According to r²SCAN, orthorhombic sodium neodymium oxide (Na$_{5}$NdO$_{4}$) [Immm] has a bulk modulus K of 59 GPa.